MgO₄Sn₃ [I4mm], in the unit cell of CdSn₃O₄ by DFT (r2SCAN) -> hole eff. mass (directional harmonic avg.) 1.166 m_0
H₃Te₂ [P1] by TASK -> hole eff. mass (directional harmonic avg.) 0.471 m_0
Ta2Pt2AlIn [P-4m2] by DFT-LDA (remark: doubtful) -> hole eff. mass (directional harmonic avg.) 0.184 m_0
Cl₅Cs₂In [P4/mmm], -0.5% [100] uniaxial strain by DFT-LDA (remark: doubtful) -> hole eff. mass (directional harmonic avg.) 1.781 m_0
PtS₃Se₅Sn₃ [P3m1] by r2SCAN+rVV10 -> hole eff. mass (directional harmonic avg.) 1.158 m_0
C26H26S2 [P-1], at 4 GPa by r2SCAN+rVV10 (remark: doubtful) -> hole eff. mass (directional harmonic avg.) 1.118 m_0
Cd₂Hg₂S₇SeZn₄ [Pm], [010]–[001] shear strain: +3% by DFT (PBEsol) -> hole eff. mass (directional harmonic avg.) 0.250 m_0, energy difference ΔE with respect to the unstrained lattice 1.083 meV per atom, τ 0.511 GPa
In4Ga2Se5S [P3m1], at 6 GPa by r2SCAN+D3(BJ) -> hole eff. mass (directional harmonic avg.) 0.252 m_0
LiOsSnTa [F-43m] by DFT-LDA -> hole eff. mass (directional harmonic avg.) 0.491 m_0
Cl₄Li₂Mg [Cmmm], in the unit cell of Li₂MgBr₄ by DFT (PBEsol) (remark: doubtful) -> hole eff. mass (directional harmonic avg.) 2.526 m_0
Na₂S₄SiZn [Pc] by DFT-LDA -> hole eff. mass (directional harmonic avg.) 1.469 m_0
HfO₃Zn [R3c] by DFT (r2SCAN) -> hole eff. mass (directional harmonic avg.) 2.881 m_0
Mo2W2S7Te [P3m1] by OFR2 -> hole eff. mass (directional harmonic avg.) 1.207 m_0
ordered Zr₀.₂₅Ti₀.₇₅O₂ [Pm], under uniaxial strain of +2.4% in the [010] direction, other dimensions fixed by r2SCAN+rVV10 -> hole eff. mass (directional harmonic avg.) 1.513 m_0
InGa5P6 [Pmm2], +0.75% shear strain between [100] and [010] by DFT (PBEsol) -> hole eff. mass (directional harmonic avg.) 0.229 m_0, energy difference ΔE with respect to the unstrained lattice 0.128 meV per atom, τ 0.253 GPa
defect chalcopyrite mercury gallium selenide, under uniaxial strain of +3% in the [001] direction, other dimensions fixed by GLLB-SC -> hole eff. mass (directional harmonic avg.) 0.312 m_0
AsGa₅N₂P₂ [Imm2] by DFT (r2SCAN) (remark: doubtful) -> hole eff. mass (directional harmonic avg.) 0.231 m_0
ordered Ga₀.₄Al₀.₆N [C2/m] by DFT (r2SCAN) (remark: doubtful) -> hole eff. mass (directional harmonic avg.) 0.703 m_0
MgPb₃S₄ [P4/mmm], +1% isotropic strain within the (001) plane by DFT (PBEsol) (remark: doubtful: the gap is so narrow that the bands may be inverted) -> hole eff. mass (directional harmonic avg.) 0.096 m_0
MnO₄Ti [P2₁/c], +1% isotropic strain within the (001) plane by DFT (r2SCAN) -> hole eff. mass (directional harmonic avg.) 2.176 m_0, largest atomic spin magnetic moment 2.753 μB, energy difference ΔE with respect to the unstrained lattice 2.294 meV per atom, average in-plane stress (σxx + σyy)/2 (tensile > 0) 4.166 GPa
BeCd₃S₁₀Zn₆ [Pm] by OFR2 -> hole eff. mass (directional harmonic avg.) 0.583 m_0
AgCl₆CoCs₂ [P-3m1] by DFT (PBEsol) -> hole eff. mass (directional harmonic avg.) 3.335 m_0, shear modulus (VRH average) 5.49 GPa, modulus of elasticity (Hill average) 14.00 GPa, second-order elastic constant C11 25.52 GPa, second-order elastic constant C12 7.69 GPa
C₂H₄O₂SSe [Pc], pressurized to 3 GPa by r2SCAN+rVV10+SOC -> hole eff. mass (directional harmonic avg.) 1.257 m_0
C₈H₅ClN₄ [P-1], pressurized to 4.5 GPa by r2SCAN+D3(BJ)-ATM -> hole eff. mass (directional harmonic avg.) 1.179 m_0
ZnTiF₆ (zinc hexafluorotitanate) [R-3] by DFT (PBEsol) (remark: doubtful) -> hole eff. mass (directional harmonic avg.) 1.691 m_0
AlAs₄Ga₅P₂ [Pmm2], [010]–[001] shear strain: +1.8% by optB88-vdW -> hole eff. mass (directional harmonic avg.) 0.150 m_0
CdPb4S5 [I4/mmm], on the lattice of CdPb4Se5 by DFT-LDA -> hole eff. mass (directional harmonic avg.) 0.239 m_0
BaSr2MgAs2O [I4mm], on the lattice of BaSr2MgSb2O by TASK (remark: doubtful) -> hole eff. mass (directional harmonic avg.) 0.634 m_0
Li₃SbS₃ (lithium thioantimonite) [R-3], +1% isotropic strain within the (0001) plane by DFT (r2SCAN) -> hole eff. mass (directional harmonic avg.) 0.852 m_0, energy difference ΔE with respect to the unstrained lattice 0.781 meV per atom, average in-plane stress (σxx + σyy)/2 (tensile > 0) 0.644 GPa
In₂MgS₂Se₂ [C2] by DFT (PBEsol) -> hole eff. mass (directional harmonic avg.) 0.387 m_0, shear modulus (VRH average) 15.64 GPa, modulus of elasticity (Hill average) 40.31 GPa, isotropic Poisson ratio (VRH) 0.288, speed of sound (longitudinal, polycrystalline) 3.494 km/s
Y3ScO6 [R3], +1.6% uniaxial strain along [0001] by r2SCAN+D3(BJ)-ATM (remark: doubtful) -> hole eff. mass (directional harmonic avg.) 2.662 m_0
C₁₈H₁₆Cl₂N₄Pd [P-1], pressurized to 1 GPa by HSE06+D3 (remark: doubtful) -> hole eff. mass (directional harmonic avg.) 2.160 m_0